| Crystal | Symmetry | Case | Functional | Remark | Result |
|---|---|---|---|---|---|
| tetragonal SrCaNb$_{2}$O$_{6}$ | P4/mmm, No. 123 | - | MACE-MPA-0 (machine-learned potential) | - | elastic constant C44 41.42 GPa; Poisson's ratio (Hill average) 0.333; longitudinal speed of sound in a polycrystal 7.314 km/s; transverse speed of sound in a polycrystal 3.660 km/s; elastic Debye temperature 515.0 K |
| Na3Li3Zn2NiO6 | P31m | - | revTPSS | doubtful: the average over energy may be far from the value at the Fermi level itself, and can even change the other way | density of states within about 0.4 eV of the Fermi level 0.212 states/eV per atom |
| tetragonal ZnSnO$_{3}$ (zinc metastannate) | I4/mcm, No. 140 | - | revTPSS | doubtful: it includes the strain energy of another functional's geometry | energy of formation -1.29 eV/atom |
| orthorhombic Mn$_{2}$C | Pnnm, No. 58 | - | DFT (PBEsol) | - | net moment 0.97 μB/atom |
| tetragonal Na$_{2}$MnSnTe$_{4}$ | P$\bar{4}$, No. 81 | - | PET-OMat-S+D3(BJ) (machine-learned potential) | doubtful: it relaxed to a cell whose proportions differ from the given one's by over 8% | energy of formation -0.43 eV/atom |
| orthorhombic RbZnAuTe$_{2}$ | Cmme, No. 67 | +2.4% biaxial strain in the (010) plane, other dimensions held | hybrid DFT (HSE06) | - | computed band gap 2.08 eV |
| Hf3ZrBi2P2 | P3m1 | - | hybrid DFT (HSE06) | - | computed band gap 0.00 eV |
| tetragonal Fe$_{5}$Si | P4/mmm, No. 123 | - | MS1 | - | density of states within about 0.2 eV of the Fermi level 0.553 states/eV per atom; spin polarisation near the Fermi level -32.82 %; largest spin moment on one atom 2.599 μB |
| tetragonal Pt$_{5}$Cu | P4/mmm, No. 123 | - | SCAN | doubtful: it includes the strain energy of another functional's geometry | energy of formation -0.05 eV/atom |
| hexagonal TiMoCo$_{6}$ | P$\bar{6}$m2, No. 187 | at 8 GPa | DFT (PBEsol) | - | volume 10.7 Å³/atom |
| C4H10Br2CuN10 | P-1 | at 2 GPa | HSEsol | - | largest spin moment on one atom 0.650 μB |
| orthorhombic TiFe$_{5}$B$_{2}$ | Immm, No. 71 | on the lattice of HfFe5B2 | PBEsol+DMFT | - | largest lasting moment of a d shell in the paramagnet 1.527 μB; largest instantaneous moment of a d shell 2.195 μB |
| orthorhombic W$_{2}$IrAg | Pmm2, No. 25 | at 4 GPa | BEEF-vdW | - | density of states within about 0.2 eV of the Fermi level 0.683 states/eV per atom; mean Fermi velocity 3.865 10⁵ m/s |
| monoclinic SnBi$_{4}$S$_{7}$ | Cm, No. 8 | -3% uniaxial strain along [100] | hybrid DFT (HSE06) | - | longest distance from S to its first shell of neighbours 3.167 Å; mean transverse strain 0.901 % |
| wolframite-type indium vanadate | P2/c, No. 13 | +2.4% biaxial strain in the (001) plane | DFT (r2SCAN) | - | hole mass (harmonic mean over directions) 1.362 m_e; energy relative to the unstrained cell 10.07 meV/atom; mean in-plane stress, positive in tension 6.163 GPa |
| monoclinic Fe$_{4}$Pt$_{3}$Pd$_{2}$ | C2/m, No. 12 | - | SevenNet-0 (machine-learned potential) | - | volume 14.0 Å³/atom |
| orthorhombic Sc$_{2}$Se$_{2}$Te | Immm, No. 71 | +1% biaxial strain in the (001) plane | PET-OMat-S (machine-learned potential) | - | energy relative to the unstrained cell 1.873 meV/atom; mean in-plane stress, positive in tension 1.076 GPa |
| LaZn4 | Cmcm | - | SCAN+rVV10 | - | density of states within about 0.2 eV of the Fermi level 0.514 states/eV per atom |
| orthorhombic Mo$_{2}$Ir | Cmcm, No. 63 | - | MACE-MPA-0 (machine-learned potential) | - | energy of formation -0.07 eV/atom |
| Li2HgSiS3Se | Cm | - | DFT (LDA) | - | mean electron mass 0.22 m_e |
| trigonal InGaAlP$_{3}$ | P3m1, No. 156 | - | SCAN | - | energy of formation -0.48 eV/atom |
| Cs4HgP2 | R-3m | - | vdW-DF-cx | - | computed band gap 1.04 eV |
| monoclinic NiPtBi$_{3}$ | P2$_{1}$/m, No. 11 | - | PET-OMAD-S (machine-learned potential) | - | volume 22.9 Å³/atom |
| RbCuCaS2 | Cmme | - | DFT (r2SCAN) | - | volume 29.0 Å³/atom |
| Rh7Pt | Fmm2 | - | DFT (LDA) | - | density of states within about 0.2 eV of the Fermi level 1.676 states/eV per atom |
| tetragonal Ti$_{8}$LiPdZn$_{2}$ | I4/mmm, No. 139 | - | PET-OMAD-S (machine-learned potential) | - | volume 15.7 Å³/atom |
| ZnGaAlSe4 | I-4 | - | HSE06@PBE | - | computed smallest direct gap 2.873 eV |
| orthorhombic C$_{10}$H$_{4}$F$_{2}$O$_{2}$Se | Pnma, No. 62 | - | rVV10 | - | bulk modulus 15 GPa |
| tetragonal InSc$_{2}$CSn | P4/mmm, No. 123 | - | PET-OMAD-S (machine-learned potential) | - | shear modulus (Hill average) 53.75 GPa; Young's modulus (Hill average) 134.7 GPa; elastic constant C11 194.4 GPa; elastic constant C12 47.62 GPa; elastic constant C13 47.05 GPa; elastic constant C33 150.2 GPa |
| Sc3InO | Pm-3m | +1.5% uniaxial strain along [111], other dimensions held | hybrid DFT (HSE06) | - | computed band gap 0.00 eV |
| tetragonal BaBiSe$_{2}$F | P4/nmm, No. 129 | - | AM05 | doubtful | hole mass (harmonic mean over directions) 1.721 m_e |
| orthorhombic ordered In$_{0.5}$Al$_{0.5}$Bi | Amm2, No. 38 | - | N12 | doubtful: it includes the strain energy of another functional's geometry | energy relative to the I-42d order 9.781 meV/atom |